First-principles data

Calculations on the Ru_Hf defect in m-HfO2 (charge +2, spin 1, about C1 symmetry, nucleus: Ru with 7 O at 1.85 to 2.13 Å, part of the defect and with the most spin) with HSE (remark: transition-metal guests' couplings missed their lab check; the orbital term is left out, and may be large) yield a principal ¹⁰¹Ru hyperfine coupling constant of smallest magnitude of 47.1 MHz, an intermediate-magnitude principal value of the ¹⁰¹Ru hyperfine tensor of 66.0 MHz, an A(¹⁰¹Ru) principal component of largest magnitude of 82.5 MHz and a core-polarization part of the isotropic ¹⁰¹Ru hyperfine coupling of 20.7 MHz.